Calculated properties

We ran rev-vdW-DF2 on cyclo[C(CH)CHCHCHCH](ads) on Rh(111) and found that its closest C(ads)–Rh(surf) contact is 2.04 Å and its max. C-C bond length (adsorbate) is 1.49 Å.